At the DFT-r2SCAN level, HfMnB4 (#191) shows a bulk elastic modulus of 228 GPa.